According to vdW-DF2, ZnMg₂Sb₂ (Ibam, #72) has an average DOS within approximately ±0.2 eV of the Fermi level of 0.180 states/eV per atom.
According to PBEsol+SOC, Co3Al4 (I4/mmm) (+1.5% biaxial strain in the (001) plane) has an average DOS within approximately ±0.2 eV of the Fermi level of 0.685 states/eV per atom, a maximum site-projected spin moment of 0.972 μ_B and a maximum absolute site-resolved orbital moment m_orb of 0.047 μ_B.
At the SCAN+rVV10 level, FeTiSi (P6₃/mmc, #194) (on the lattice of TiFeGe) (remark: doubtful) shows an average DOS within approximately ±0.2 eV of the Fermi level of 0.806 states/eV per atom, a spin polarization ratio near the Fermi energy of -32.27 % and a maximum site-projected spin moment of 1.421 μ_B.
According to BEEF-vdW, AlRh₇ (Fm3̄m, #225) (-2.25% biaxial strain in the (001) plane, other dimensions held) has an average DOS within approximately ±0.2 eV of the Fermi level of 1.010 states/eV per atom, a strain-induced change in total energy of 25.48 meV atom⁻¹ and an avg. in-plane stress (+ = tension) of -13.11 GPa.
At the DFT (PBEsol) level, Ti2Ag (I4/mmm) (-0.75% uniaxial strain along [001]) shows an average DOS within approximately ±0.2 eV of the Fermi level of 0.683 states/eV per atom and a mean Fermi speed of 3.319 10⁵ m/s.
According to hybrid DFT (HSE06), InHf₃P (Cmcm, #63) (+1.6% uniaxial strain along [010]) has an average DOS within approximately ±0.2 eV of the Fermi level of 0.525 states/eV per atom.
At the HISS level, V₇Ta (I4/mmm, #139) (at 12 GPa) shows an average DOS within approximately ±0.2 eV of the Fermi level of 1.125 states/eV per atom.
At the HSEsol level, Ti4Ir2Si3Ge (Amm2) shows an average DOS within approximately ±0.2 eV of the Fermi level of 0.315 states/eV per atom.
According to DFT (r2SCAN), Ag₂CaLi₂As₂ (R3̄m, #166) (+0.75% uniaxial strain along [0001]) has an average DOS within approximately ±0.2 eV of the Fermi level of 0.075 states/eV per atom, a strain-induced change in total energy of 0.194 meV atom⁻¹ and an applied uniaxial stress (σ > 0 for tension) of 0.593 GPa.
At the DFT (PBEsol) level, NiSi2P3 (Imm2) (+3% uniaxial strain along [001], other dimensions held) shows an average DOS within approximately ±0.2 eV of the Fermi level of 0.226 states/eV per atom, a strain-induced change in total energy of 8.200 meV atom⁻¹ and an applied uniaxial stress (σ > 0 for tension) of 5.197 GPa.
At the HLE17 level, WSnS₂Se₂ (C2/m, #12) shows an average DOS within approximately ±0.2 eV of the Fermi level of 0.403 states/eV per atom.
At the DFT (PBEsol) level, HgMg4O5 (I4/mmm) shows an average DOS within approximately ±0.2 eV of the Fermi level of 0.045 states/eV per atom.
According to HISS, Pd₂Rh₂SbAs (P4mm, #99) has an average DOS within approximately ±0.2 eV of the Fermi level of 0.114 states/eV per atom.
According to DFT (PBEsol), NiCo₂Mo₃Si₃ (P3m1, #156) (+2% uniaxial strain along [1-100], other dimensions held) has an average DOS within approximately ±0.2 eV of the Fermi level of 0.607 states/eV per atom, a strain-induced change in total energy of 4.138 meV atom⁻¹ and an applied uniaxial stress (σ > 0 for tension) of 4.677 GPa.
According to DFT (r2SCAN), Mn2Pt3Ni2 (Cm) has an average DOS within approximately ±0.2 eV of the Fermi level of 0.698 states/eV per atom, a spin polarization ratio near the Fermi energy of -51.22 % and a maximum site-projected spin moment of 3.976 μ_B.
According to MS-PBEl, InPt₂Ca₂ (C2/c, #15) (+1.5% biaxial strain in the (100) plane) has an average DOS within approximately ±0.2 eV of the Fermi level of 0.344 states/eV per atom.
According to DFT (r2SCAN), InSc₂P (R3̄m, #166) has an average DOS within approximately ±0.2 eV of the Fermi level of 0.476 states/eV per atom and a mean Fermi speed of 5.012 10⁵ m/s.
According to DFT (PBEsol), CaLaPd2Si4 (Amm2) has an average DOS within approximately ±0.2 eV of the Fermi level of 0.420 states/eV per atom, an isotropic shear modulus μ (Hill approximation) of 46.44 GPa, an isotropic Young's modulus in the Voigt–Reuss–Hill (VRH) scheme of 121.5 GPa, a ν_VRH of 0.308, a speed of sound (longitudinal, polycrystalline) of 5.478 km s⁻¹ and a polycrystalline shear wave velocity of 2.883 km s⁻¹.
According to DFT (r2SCAN), ZnAu₅Ag₄ (P2/m, #10) (+1% uniaxial strain along [100]) has an average DOS within approximately ±0.2 eV of the Fermi level of 0.262 states/eV per atom.
At the DFT (LDA) level, Sc2NbB6 (P6/mmm) (+5.4% shear strain between [11-20] and [1-100]) shows an average DOS within approximately ±0.2 eV of the Fermi level of 0.191 states/eV per atom.
According to MN12-SX, SeTe (C2/m) (-1% biaxial strain in the (001) plane) has an average DOS within approximately ±0.2 eV of the Fermi level of 0.206 states/eV per atom and a mean Fermi speed of 8.869 10⁵ m/s.
According to rev-vdW-DF2, VW₂S₃Se₃ (Cm, #8) (+1.5% biaxial strain in the (100) plane) has an average DOS within approximately ±0.2 eV of the Fermi level of 0.410 states/eV per atom, a strain-induced change in total energy of 3.045 meV atom⁻¹ and an avg. in-plane stress (+ = tension) of 1.778 GPa.
According to LDA+SOC, Pd₂Pt₅In (I4/mmm, #139) has an average DOS within approximately ±0.2 eV of the Fermi level of 1.077 states/eV per atom.
At the DFT (PBEsol) level, Rb2ZnCdAs2 (P-4m2) shows an average DOS within approximately ±0.2 eV of the Fermi level of 0.051 states/eV per atom.